KAg3F6 (Cmmm)
functional: r2SCAN meta-GGA
volume: 16.4 Å³/atom